Simulation summary

orthorhombic MnFe3Ni2Ge2 (Fmmm, no. 69) by r2SCAN → V/N 12 Å³ per atom